vitreous TiO$_{2}$, reaction Ti-O + NH3 → Ti-NH2 + H-O of one molecule with one Ti-O bond, single site chosen for a low-energy product: bond length 1.79 Å, Ti under attack with 5 O neighbors, departing O with 2 Ti neighbors and a bond angle of 138°
functional: r²SCAN+rVV10
remark: a learned potential made the glass; other bonds change too; the attacked bond doesn't fully break
transition-state ΔZPE with respect to the free molecule and the bare glass: -0.03 eV
change in zero-point energy on reaction (from the free molecule and the empty glass): 0.10 eV

W(CO)$_{6}$ adsorbed on dehydrated a-SiO$_{2}$ with strained, exposed Si sites and a free OH density of 1.4 nm⁻², non-dissociative adsorption, θ = 0.69 nm⁻²
functional: RPBE-D3//r²SCAN+rVV10
remark: the same calculation in r2SCAN+rVV10 missed its lab check; one small patch, and a learned potential made the glass; the surface is metastable, as it has a lower form
E$_{ads}$ (negative for stable adsorption): -0.60 eV

amorphous SiO2 on amorphous InGaZnO4, Ga atom (bonded to 4 O at 1.81 to 1.93 Å; 3.2 Å from the defect's centre; 3.6 Å into the amorphous InGaZnO4 from the interface) at an O vacancy (charge +2; 1.3 Å into the amorphous InGaZnO4 from the interface) in a stack
functional: r²SCAN ΔSCF on HSE06 geometries
remark: atoms' shifts narrowly missed their lab check; one small model of the interface; includes a wider rearrangement of the stack; atoms move off their sites
Ga 2p binding energy shift relative to the average inside the defect-free amorphous InGaZnO$_{4}$: 0.39 eV

product complex of the gas-phase ligand exchange SiHCl3 + Al(N(CH3)2)3 → SiHCl2N(CH3)2 + Al(N(CH3)2)2Cl, singlet state
functional: PW6B95-D3(BJ)//ωB97X-D3(BJ)
remark: not checked against measurements
enthalpy minus the summed enthalpies of the isolated reactants, all at 298 K: -168.1 kJ mol⁻¹

decomposition of surface-bound CHCHCHCHCH to surface-bound CHCHCHCHC and hydrogen adatom on Ru(10-11)
functional: harmonic transition-state theory on rev-vdW-DF2
remark: this method missed its lab check on barriers
decadic logarithm of the forward rate coefficient in s⁻¹ at 200 °C: 11.3
decadic logarithm of the forward rate coefficient in s⁻¹ at 300 °C: 11.6
decadic logarithm of the forward rate coefficient in s⁻¹ at 400 °C: 11.9
log10 of the reverse rate coefficient in s⁻¹ per surface site at 300 °C, for unit coverages of the reacting species: 5.0

H-Si(110) surface with each top Si atom singly terminated, etch step (*Si)(*SiH)2SiH + H2(g) → (*Si)(*SiH)SiH2 + *SiH2 (H2 breaking the Si-Si chain bond), computational cell spanning 1.25 nm² in the surface plane
functional: RPBE//r²SCAN+rVV10
remark: r2SCAN+rVV10 missed its lab check on barriers
intrinsic activation barrier (referenced to the adsorbed reactants): 3.02 eV
TS energy relative to isolated reactants: 3.04 eV
ΔE‡_rev: 1.89 eV

the Σ19 (331)[1-10] symmetric tilt grain boundary in fcc Al
functional: r2SCAN
remark: this method missed its lab check
grain-boundary energy γ$_{GB}$: 0.6 J m⁻²
V$_{xs}$/A: 0.47 Å

amorphous In-Ga-Zn oxide (In:Ga:Zn = 1:2:1), Ga atom (bonded to 4 O; 3.46 Å from the defect) at interstitial H (charge -1; as H on metal; nearest metals Zn at 1.8 Å, In at 1.9 Å, Zn at 2.8 Å, Ga at 3.0 Å and Zn at 3.2 Å)
functional: r2SCAN
remark: not checked against measurements; a learned potential made the glass; usually not the lowest form at this charge; includes a lasting rearrangement of the glass; without the cell's charged background, about 0.2 eV higher per unit of positive charge; with the core hole its sign may differ
Ga 1s BE shift (initial state only) vs. mean Ga BE of the defect-free film: -0.05 eV
ΔE$_{B}$(Ga 1s, initial state) with respect to the same site in the defect-free cell: -0.23 eV

an isolated pair of neutral Ne and Rh atoms, lowest electronic state found, head-on collision, by centre-of-mass energy
functional: scalar-relativistic r²SCAN
remark: not checked against measurements
turning-point distance for a collision energy of 1 eV: 1.984 Å
turning-point distance for a collision energy of 3 eV: 1.702 Å
turning-point distance for a collision energy of 10 eV: 1.432 Å
turning-point distance for a collision energy of 30 eV: 1.190 Å
turning-point distance for a collision energy of 100 eV: 0.922 Å
turning-point distance for a collision energy of 300 eV: 0.689 Å

the gas-phase dissociation Ge(CH2SiMe3)Cl3 → GeCl3 + CH2SiMe3
functional: r²SCAN-D4//ωB97X-D3(BJ)
remark: not checked against measurements
bond strength (BDE, 0 K): 3.12 eV

pristine (100) surface of TiN, reaction [C4H7O]* + Ru(dmbd)(CO)3 → [C4H7O]Ru(dmbd)(CO)2* + CO (Ru(dmbd)(CO)3 = tricarbonyl(2,3-dimethylbutadiene)ruthenium) at a full inhibitor layer of butanal (bound by butanal → C4H7O* + ½ H2; 5.6 per nm²), cell footprint 1.78 nm²
functional: r²SCAN+rVV10
remark: a spectator ligand has slipped on or left its metal
transition-state Bader charge of the reacting O atom: -1.24 e
transition-state Bader charge of the reacting Ru atom: 0.99 e
transition-state Bader charge of the reacting C atom: 1.17 e

low-density non-crystalline InGaZnO$_{4}$ (mass density 5.53 g/cm³), O atom (bonded to 3 In; 3.74 Å from the defect) at interstitial H (charge -1; as a hydroxyl; nearest metals Zn at 2.3 Å, In at 2.5 Å, In at 2.6 Å, In at 3.0 Å and Ga at 3.5 Å)
functional: LAK on r²SCAN geometries
remark: such values missed their lab check; a learned potential made the glass; metals trap two of the electrons, and in HSE06 such forms are almost never as stable as charge +1; includes a lasting rearrangement of the glass
nuclear quadrupole coupling constant C_Q of ¹⁷O: 4.22 MHz